DFT results

rev-vdW-DF2 gives 5-layer WS2 in the AbA/BcB/AbA/BaB/CbC stacking order (sites lettered from the bottom, anions in capitals) (remark: not checked against measurements; this method probably binds layers somewhat too strongly) an interlayer binding energy (per interface) of 22.63 meV/Å².
optB86b-vdW predicts that a bilayer of ZrSSe (Se-Zr-S from the bottom) on ZrSSe (S-Zr-Se from the bottom) sliding from AbC AcB to AbC BaC stacking (sites lettered from the bottom, anions in capitals) (remark: not checked against measurements; sensitive to the choice of valence shells) has an interlayer binding energy of 21.61 meV/Å², a sliding barrier of 13.84 meV per unit cell, a sliding barrier per area of 1.162 meV/Å² and a peak interlayer shear stress of 273 MPa.
rev-vdW-DF2 predicts that 4-layer GaS with AbbA CaaC AccA CaaC stacking (sites lettered from the bottom, anions in capitals) (remark: not checked against measurements; this method probably binds layers somewhat too strongly) has an interlayer binding energy (per interface) of 15.82 meV/Å².
rev-vdW-DF2 predicts that a bilayer of α-In2Se3-type Ga2Te3 (fourfold side up) on α-In2Se3-type Ga2Te3 (fourfold side down) sliding from AbBcA BcAaB to AbBcA CaBbC stacking (sites lettered from the bottom, anions in capitals) (remark: not checked against measurements; rough, as the gap is nearly or fully closed; a layer's own planes slip at some shifts, so it may keep its form only by symmetry; sensitive to the choice of valence shells) has an interlayer binding energy (in AbBcA BcAaB stacking) of 20.99 meV/Å².